Calculated properties

Formula & Symmetry & Method & Result \\
\hline
β-K$_2$CO$_3$ & - & r²SCAN & mean electron mass 0.60 m_e \\
K$_2$MoBrCl$_6$ & P1, no. 1 & r2SCAN+U+rVV10 & mean electron mass 7.60 m_e \\
HfTcSn & I4/mmm, no. 139 & r²SCAN & volume 21 Å³/atom \\
RuAsTe & P2$_1$/c, no. 14 & r²SCAN & mean Bader basin volume (Ru) 16.5 Å³; mean Bader basin volume (As) 18.7 Å³; mean Bader basin volume (Te) 24.6 Å³ \\
NiCl$_2$·2H$_2$O & C2/m, no. 12 & HSE06 & calculated least direct gap 4.69 eV \\
NpOSe & P4/nmm, no. 129 & r²SCAN & bulk modulus 115 GPa \\
Ca2Pd3P4 & I4/mmm & r²SCAN & electrons per atom (filled shells, Pd 4d) 9.2; band centre from the Fermi level (filled shells, Pd 4d) -3.84 eV; electrons per atom (filled shells, P 3p) 3.8; band centre from the Fermi level (filled shells, P 3p) -3.61 eV \\
NiV$_2$(PO$_4$)$_3$ & P$\bar{1}$, no. 2 & HSE06 & sizes of the largest moments within atomic spheres (Ni) 1.78 μB; sizes of the largest moments within atomic spheres (V) 1.50 μB \\
Cs2NaV3F12 & R-3 & HSE06 & calculated band gap 3.3 eV \\
HgZnS$_2$ & P3m1, no. 156 & r²SCAN & energy above hull 56 meV/atom; cohesive energy 2.52 eV/atom; density 6.06 g/cm³; formation energy with spin-orbit coupling -0.565 eV/atom \\
MgAu4 & I4/m & r²SCAN & calculated band gap with spin-orbit coupling 0.00 eV \\
La$_3$PdO$_6$ & R$\bar{3}$, no. 148 & r2SCAN shifted to the HSE06 gap & refractive index at 589 nm (across c) 2.39; refractive index at 589 nm (along c) 2.21 \\
La$_4$AsTe$_2$S & P2/m, no. 10 & r2SCAN+rVV10 & quadrupole coupling size (S) 0.568 MHz; highest NQR line (S) 0.285 MHz \\
CoAu$_5$ & P4/mmm, no. 123 & r²SCAN & nearest neighbours (Co–Au) 2.70 Å; nearest neighbours (Au–Au) 2.87 Å \\
ScPtCuAl & F$\bar{4}$3m, no. 216 & r²SCAN & energy of formation -0.9 eV/atom \\
NaLi$_2$Sc$_3$S$_6$ & C2/m, no. 12 & r²SCAN & field gradient Vzz (Na) -0.115 ×10²¹ V/m²; field gradient's asymmetry (Na) 0.34; quadrupole coupling size (Na) 0.290 MHz; highest NQR line (Na) 0.148 MHz; field gradient Vzz (Li) -0.007 ×10²¹ V/m²; field gradient's asymmetry (Li) 0.74 \\